compound, system, method, remark, "change in enthalpy on reaction, ΔH, at 298 K [eV]"
reaction Ru(acac)2(CO)2(g) + AlH(CH3)2(g) → RuAl(s) + 2 CHCCCH(g) + 6 CO(g) + 17/2 H2(g), acac: acetylacetonate, ωB97M(2) with measured sublimation enthalpies and rev-vdW-DF2's formation energy of the solid, the same calculation in ωB97M-V missed its lab check, 13.55
reaction Cu(hfac)(vtms)(g) + 4 O2(g) + 5/3 NH3(g) → Cu(s) + vtms(g) + 5 CO2(g) + 5/6 N2(g) + 6 HF(g), "hfac: hexafluoroacetylacetonate, vtms: vinyltrimethylsilane, SiC5H12", ωB97M-V with measured sublimation enthalpies, this method missed its lab check, -18.98
the reaction WCl5(g) + 5/3 NH3(g) → W(s) + 5/6 N2(g) + 5 HCl(g), -, ωB97M-V with measured sublimation enthalpies, this method missed its lab check, 0.70
reaction Co(acac)2(g) + 2 SiH4(g) → CoSi2(s) + 6/5 CH2CCCCH2(g) + 4 CO(g) + 43/5 H2(g), acac: acetylacetonate, ωB97M-V with measured sublimation enthalpies and rev-vdW-DF2's formation energy of the solid, this method missed its lab check, 7.46